crystal & symmetry & system & theory & D(E) averaged from about 0.4 eV below to about 0.4 eV above E$_{F}$ [states/eV per atom] \\
\hline
ZrPtS$_{2}$Se$_{2}$ & P3m1, #156 & S-site As (AsS) (next to 3 Zr), 1 in 8 & r2SCAN+rVV10 & 0.176 \\